Sr2CoZnO2S2 (P3m1) by DFT (PBEsol) -> V/N 18.2 Å3/atom